| Formula | Space group | Case | Method | Remark | Result |
|---|---|---|---|---|---|
| ScHfPt₄In₂ | P6̄m2 | neutral Hf-site vacancy, 32-atom supercell | PBEsol | - | electronic DOS in a window of about ±0.4 eV centered on the Fermi energy 0.514 states/eV per atom |
| FeCoSi | P6̄2m | - | PBEsol | without LO-TO splitting | highest Γ-point phonon frequency 501 cm^-1 |
| Nb₂Au₁₂ZnNi | I4/mmm | - | r²SCAN | - | electronic DOS in a window of about ±0.4 eV centered on the Fermi energy 0.912 states/eV per atom |
| GaAl₄P₂As₃ | R3m | neutral As-site vacancy (site 3 of 3), 70-atom cell, μ_i = μ_i(pure element) | LDA | doubtful: it includes the strain energy of another functional's geometry | defect formation enthalpy ΔH_f 3.55 eV |